Q: What does r2SCAN give for interstitial H in amorphous InGaZnO4 of low density (4.75 g/cm³) (charge -1, as a hydroxyl whose O is bonded to Zn at 2.08 Å, In at 2.20 Å, In at 2.21 Å, with the next O 2.32 Å from H) (remark: a learned potential made the glass; this method's wavenumbers just missed their lab check)?
A: The harmonic O-H stretch wavenumber is 3578 cm-1, the O-H bond length is 0.975 Å and the Bader charge of H is 0.60 e.

Q: What does r2SCAN give for hydrogen interstitial (H_i) in amorphous In-Ga oxide with In:Ga = 1:5 (charge +1, as a hydroxyl whose O is bonded to Ga at 2.07 Å, In at 2.24 Å, In at 2.26 Å, with the next O 2.04 Å from H) (remark: a learned potential made the glass; this method's wavenumbers just missed their lab check)?
A: The harmonic O-H stretch wavenumber is 3534 cm-1, the O-H bond length is 0.978 Å and the Bader charge of H is 0.61 e.

Q: What does r2SCAN give for hydrogen interstitial (H_i) in a-In-Ga-Zn-O with In:Ga:Zn = 2:1:3 (charge +1, as a hydroxyl whose O is bonded to Zn at 2.03 Å, Zn at 2.19 Å, In at 2.27 Å, with the next O 1.96 Å from H) (remark: a learned potential made the glass; this method's wavenumbers just missed their lab check)?
A: The harmonic O-H stretch wavenumber is 3574 cm-1, the O-H bond length is 0.974 Å and the Bader charge of H is 0.59 e.

Q: What does r2SCAN give for hydrogen interstitial (H_i) in a-In-Ga-Zn-O with In:Ga:Zn = 1:1:2 (charge +1, as a hydroxyl whose O is bonded to Zn at 1.92 Å, Zn at 2.01 Å, In at 2.45 Å, with the next O 1.74 Å from H) (remark: a learned potential made the glass; this method's wavenumbers just missed their lab check)?
A: The harmonic O-H stretch wavenumber is 3268 cm-1, the O-H bond length is 0.988 Å and the Bader charge of H is 0.62 e.

Task: estimate the r2SCAN result for interstitial H in amorphous In-W oxide (In:W = 14:1) (charge -1, as a hydroxyl whose O is bonded to In at 2.09 Å, In at 2.24 Å, with the next O 1.98 Å from H) (remark: a learned potential made the glass; this method's wavenumbers just missed their lab check).
Answer: harmonic O-H stretch wavenumber 3518 cm-1, O-H bond length 0.976 Å and Bader charge of H 0.62 e

Q: What does r2SCAN give for hydrogen interstitial (H_i) in a-In-Ga-Zn-O with In:Ga:Zn = 3:1:2 (charge +1, as a hydroxyl whose O is bonded to Zn at 1.87 Å, Zn at 1.96 Å, with the next O 1.88 Å from H) (remark: a learned potential made the glass; this method's wavenumbers just missed their lab check)?
A: The harmonic O-H stretch wavenumber is 3554 cm-1, the O-H bond length is 0.973 Å and the Bader charge of H is 0.58 e.

Task: estimate the r2SCAN result for H_i in a-In<sub>2</sub>O<sub>3</sub> (charge +1, as a hydroxyl whose O is bonded to In at 2.18 Å, In at 2.23 Å, In at 2.36 Å, with the next O 2.04 Å from H) (remark: a learned potential made the glass; this method's wavenumbers just missed their lab check).
Answer: harmonic O-H stretch wavenumber 3396 cm-1, O-H bond length 0.984 Å and Bader charge of H 0.60 e

Q: What does r2SCAN give for interstitial H in amorphous In-Ga oxide (In:Ga = 1:1) (charge +1, as a hydroxyl whose O is bonded to Ga at 2.10 Å, In at 2.19 Å, In at 2.28 Å, with the next O 2.02 Å from H) (remark: a learned potential made the glass; this method's wavenumbers just missed their lab check)?
A: The harmonic O-H stretch wavenumber is 3566 cm-1, the O-H bond length is 0.975 Å and the Bader charge of H is 0.60 e.

Task: estimate the r2SCAN result for hydrogen interstitial (H_i) in amorphous In-Ga oxide with In:Ga = 3:1 (charge +1, as a hydroxyl whose O is bonded to In at 2.18 Å, In at 2.20 Å, In at 2.33 Å, with the next O 2.57 Å from H) (remark: a learned potential made the glass; this method's wavenumbers just missed their lab check).
Answer: harmonic O-H stretch wavenumber 3678 cm-1, O-H bond length 0.971 Å and Bader charge of H 0.61 e

Q: What does r2SCAN give for hydrogen interstitial (H_i) in amorphous In-Zn oxide with In:Zn = 1:1 (charge +1, as a hydroxyl whose O is bonded to In at 2.12 Å, In at 2.16 Å, Zn at 2.46 Å, with the next O 1.45 Å from H) (remark: a learned potential made the glass; this method's wavenumbers just missed their lab check)?
A: The harmonic O-H stretch wavenumber is 2302 cm-1, the O-H bond length is 1.040 Å and the Bader charge of H is 0.62 e.

Q: What does r2SCAN give for hydrogen interstitial (H_i) in amorphous In-Zn oxide with In:Zn = 5:1 (charge +1, as a hydroxyl whose O is bonded to Zn at 2.04 Å, In at 2.20 Å, Zn at 2.25 Å, with the next O 2.66 Å from H) (remark: a learned potential made the glass; this method's wavenumbers just missed their lab check)?
A: The harmonic O-H stretch wavenumber is 3759 cm-1, the O-H bond length is 0.965 Å and the Bader charge of H is 0.57 e.

Task: estimate the r2SCAN result for hydrogen interstitial (H_i) in a-In-Ga-Zn-O with In:Ga:Zn = 10:1:1 (charge +1, as a hydroxyl whose O is bonded to In at 2.18 Å, In at 2.19 Å, with the next O 1.83 Å from H) (remark: a learned potential made the glass; this method's wavenumbers just missed their lab check).
Answer: harmonic O-H stretch wavenumber 3391 cm-1, O-H bond length 0.982 Å and Bader charge of H 0.60 e

Q: What does r2SCAN give for hydrogen interstitial (H_i) in amorphous In-Ga oxide with In:Ga = 1:2 (charge +1, as a hydroxyl whose O is bonded to Ga at 1.85 Å, In at 2.35 Å, In at 2.49 Å, with the next O 1.65 Å from H) (remark: a learned potential made the glass; this method's wavenumbers just missed their lab check)?
A: The harmonic O-H stretch wavenumber is 2831 cm-1, the O-H bond length is 1.013 Å and the Bader charge of H is 0.65 e.

Q: What does r2SCAN give for interstitial H in amorphous In-Ga oxide (In:Ga = 2:1) (charge +1, as a hydroxyl whose O is bonded to Ga at 1.99 Å, Ga at 2.01 Å, In at 2.31 Å, with the next O 1.49 Å from H) (remark: a learned potential made the glass; this method's wavenumbers just missed their lab check)?
A: The harmonic O-H stretch wavenumber is 2601 cm-1, the O-H bond length is 1.022 Å and the Bader charge of H is 0.63 e.

Task: estimate the r2SCAN result for hydrogen interstitial (H_i) in a-In-Ga-Zn-O with In:Ga:Zn = 2:1:1 (charge -1, as a hydroxyl whose O is bonded to In at 2.24 Å, In at 2.35 Å, In at 2.48 Å, with the next O 2.55 Å from H) (remark: a learned potential made the glass; this method's wavenumbers just missed their lab check).
Answer: harmonic O-H stretch wavenumber 3720 cm-1, O-H bond length 0.968 Å and Bader charge of H 0.56 e

Q: What does r2SCAN give for hydrogen interstitial (H_i) in amorphous In-Zn oxide with In:Zn = 2:1 (charge +1, as a hydroxyl whose O is bonded to Zn at 2.06 Å, In at 2.23 Å, In at 2.31 Å, with the next O 1.85 Å from H) (remark: a learned potential made the glass; this method's wavenumbers just missed their lab check)?
A: The harmonic O-H stretch wavenumber is 3418 cm-1, the O-H bond length is 0.980 Å and the Bader charge of H is 0.61 e.

Q: What does r2SCAN give for interstitial H in amorphous In-Ga-Zn oxide (In:Ga:Zn = 1:2:1) (charge -1, as a hydroxyl whose O is bonded to Ga at 2.05 Å, Zn at 2.07 Å, In at 2.28 Å, with the next O 2.34 Å from H) (remark: a learned potential made the glass; this method's wavenumbers just missed their lab check)?
A: The harmonic O-H stretch wavenumber is 3684 cm-1, the O-H bond length is 0.970 Å and the Bader charge of H is 0.57 e.

Task: estimate the r2SCAN result for hydrogen interstitial (H_i) in amorphous Ga-Zn oxide with Ga:Zn = 5:1 (charge +1, as a hydroxyl whose O is bonded to Ga at 1.83 Å, Ga at 2.06 Å, with the next O 2.08 Å from H) (remark: a learned potential made the glass; this method's wavenumbers just missed their lab check).
Answer: harmonic O-H stretch wavenumber 3596 cm-1, O-H bond length 0.973 Å and Bader charge of H 0.61 e

Task: estimate the r2SCAN result for hydrogen interstitial (H_i) in a-In-Ga-Sn-O with In:Ga:Sn = 4:1:1 (charge +1, as a hydroxyl whose O is bonded to Sn at 2.10 Å, In at 2.22 Å, with the next O 1.6 Å from H) (remark: a learned potential made the glass; this method's wavenumbers just missed their lab check).
Answer: harmonic O-H stretch wavenumber 3085 cm-1, O-H bond length 0.998 Å and Bader charge of H 0.63 e

Q: What does r2SCAN give for interstitial H in amorphous In-Ga-Zn oxide (In:Ga:Zn = 2:1:2) (charge -1, as a hydroxyl whose O is bonded to Zn at 1.96 Å, Ga at 1.96 Å, Zn at 2.24 Å, with the next O 1.65 Å from H) (remark: a learned potential made the glass; this method's wavenumbers just missed their lab check)?
A: The harmonic O-H stretch wavenumber is 2951 cm-1, the O-H bond length is 1.004 Å and the Bader charge of H is 0.62 e.

Task: estimate the r2SCAN result for interstitial H in amorphous In-Ga-Zn oxide (In:Ga:Zn = 4:1:1) (charge +1, as a hydroxyl whose O is bonded to In at 2.06 Å, In at 2.15 Å, with the next O 1.69 Å from H) (remark: a learned potential made the glass; this method's wavenumbers just missed their lab check).
Answer: harmonic O-H stretch wavenumber 3149 cm-1, O-H bond length 0.993 Å and Bader charge of H 0.62 e

Q: What does r2SCAN give for hydrogen interstitial (H_i) in a-In-Ga-Zn-O with In:Ga:Zn = 4:2:3 (charge -1, as a hydroxyl whose O is bonded to Zn at 1.93 Å, Zn at 2.20 Å, In at 2.37 Å, with the next O 1.76 Å from H) (remark: a learned potential made the glass; this method's wavenumbers just missed their lab check)?
A: The harmonic O-H stretch wavenumber is 3153 cm-1, the O-H bond length is 0.994 Å and the Bader charge of H is 0.61 e.

Q: What does r2SCAN give for hydrogen interstitial (H_i) in amorphous In-Zn oxide with In:Zn = 1:3 (charge +1, as a hydroxyl whose O is bonded to In at 2.10 Å, In at 2.20 Å, In at 2.32 Å, with the next O 1.92 Å from H) (remark: a learned potential made the glass; this method's wavenumbers just missed their lab check)?
A: The harmonic O-H stretch wavenumber is 3562 cm-1, the O-H bond length is 0.973 Å and the Bader charge of H is 0.58 e.

Q: What does r2SCAN give for interstitial H in amorphous In-Ga-Zn oxide (In:Ga:Zn = 2:2:1) (charge +1, as a hydroxyl whose O is bonded to Zn at 2.04 Å, In at 2.23 Å, In at 2.38 Å, with the next O 2.11 Å from H) (remark: a learned potential made the glass; this method's wavenumbers just missed their lab check)?
A: The harmonic O-H stretch wavenumber is 3622 cm-1, the O-H bond length is 0.970 Å and the Bader charge of H is 0.58 e.

Task: estimate the r2SCAN result for interstitial H in amorphous Ga2O3 (charge +1, as a hydroxyl whose O is bonded to Ga at 1.88 Å, Ga at 1.96 Å, with the next O 1.87 Å from H) (remark: a learned potential made the glass; this method's wavenumbers just missed their lab check).
Answer: harmonic O-H stretch wavenumber 3393 cm-1, O-H bond length 0.982 Å and Bader charge of H 0.63 e

Task: estimate the r2SCAN result for hydrogen interstitial (H_i) in amorphous Ga-Zn oxide with Ga:Zn = 2:1 (charge +1, as a hydroxyl whose O is bonded to Ga at 1.86 Å, Zn at 1.93 Å, with the next O 1.59 Å from H) (remark: a learned potential made the glass; this method's wavenumbers just missed their lab check).
Answer: harmonic O-H stretch wavenumber 2964 cm-1, O-H bond length 1.001 Å and Bader charge of H 0.63 e

Q: What does r2SCAN give for hydrogen interstitial (H_i) in a-In-Ga-Zn-O with In:Ga:Zn = 1:3:2 (charge +1, as a hydroxyl whose O is bonded to Ga at 1.86 Å, In at 2.13 Å, with the next O 2.19 Å from H) (remark: a learned potential made the glass; this method's wavenumbers just missed their lab check)?
A: The harmonic O-H stretch wavenumber is 3607 cm-1, the O-H bond length is 0.973 Å and the Bader charge of H is 0.61 e.

Task: estimate the r2SCAN result for hydrogen interstitial (H_i) in a-In-Ga-Zn-O with In:Ga:Zn = 3:2:1 (charge +1, as a hydroxyl whose O is bonded to Ga at 2.10 Å, In at 2.15 Å, In at 2.40 Å, with the next O 1.7 Å from H) (remark: a learned potential made the glass; this method's wavenumbers just missed their lab check).
Answer: harmonic O-H stretch wavenumber 3011 cm-1, O-H bond length 1.002 Å and Bader charge of H 0.62 e

Q: What does r2SCAN give for hydrogen interstitial (H_i) in a-In-Ga-Zn-O with In:Ga:Zn = 1:1:4 (charge +1, as a hydroxyl whose O is bonded to Zn at 2.06 Å, Zn at 2.13 Å, In at 2.17 Å, with the next O 1.56 Å from H) (remark: a learned potential made the glass; this method's wavenumbers just missed their lab check)?
A: The harmonic O-H stretch wavenumber is 2669 cm-1, the O-H bond length is 1.020 Å and the Bader charge of H is 0.62 e.

Q: What does r2SCAN give for interstitial H in amorphous Ga-Zn oxide (Ga:Zn = 1:1) (charge +1, as a hydroxyl whose O is bonded to Zn at 2.05 Å, Ga at 2.08 Å, Zn at 2.15 Å, with the next O 2.1 Å from H) (remark: a learned potential made the glass; this method's wavenumbers just missed their lab check)?
A: The harmonic O-H stretch wavenumber is 3513 cm-1, the O-H bond length is 0.978 Å and the Bader charge of H is 0.59 e.

Task: estimate the r2SCAN result for interstitial H in amorphous In-Ga-Zn oxide (In:Ga:Zn = 2:3:1) (charge -1, as a hydroxyl whose O is bonded to Zn at 1.96 Å, Zn at 2.13 Å, with the next O 1.99 Å from H) (remark: a learned potential made the glass; this method's wavenumbers just missed their lab check).
Answer: harmonic O-H stretch wavenumber 3650 cm-1, O-H bond length 0.970 Å and Bader charge of H 0.57 e

Q: What does r2SCAN give for interstitial H in amorphous In-Ga-Zn oxide (In:Ga:Zn = 5:1:6) (charge -1, as a hydroxyl whose O is bonded to Zn at 1.94 Å, In at 2.14 Å, with the next O 2.04 Å from H) (remark: a learned potential made the glass; this method's wavenumbers just missed their lab check)?
A: The harmonic O-H stretch wavenumber is 3535 cm-1, the O-H bond length is 0.976 Å and the Bader charge of H is 0.59 e.